1. elementary step SiBrI* + * → SiBr* + I* on Mo₅Si₃(110) with Si termination: r²SCAN+rVV10//rev-vdW-DF2 (remark: not checked against measurements) ΔrE for separately adsorbed species -0.68 eV
2. surface reaction SiF₂CH₃* → CH₃* + SiF₂* on the Si termination of HfSi(210) indexed with b < c < a: RPBE//rev-vdW-DF2 (remark: not checked against measurements) ΔrE for separately adsorbed species 0.92 eV